Computed values

DFT-r2SCAN gives Ti4Cd5N3 (space group P-3m1) a theoretical bandgap energy of 0.00 eV.
r2SCAN+rVV10 gives K2CaF4 (space group Fd-3m) a theoretical bandgap energy of 6.69 eV.
DFT-HSE06 gives K4SiO4 (space group C2/c) a theoretical bandgap energy of 4.59 eV.
DFT-PBE predicts that iridium beryllium boride (Ir2BeB2) (space group I4/mmm) has a theoretical bandgap energy of 0.00 eV.
evGW0 gives NaInP2O7 (space group P21/c) a theoretical bandgap energy of 7.87 eV.
DFT-r2SCAN gives magnesium aluminum hydride (MgAlH5) (space group C2/c) a theoretical bandgap energy of 3.24 eV.
DFT-r2SCAN gives K2CdGeO4 (space group I-4) a theoretical bandgap energy of 2.98 eV.
DFT-r2SCAN gives intermetallic Ba4Ir3Ga (space group P-3m1) a theoretical bandgap energy of 0.00 eV.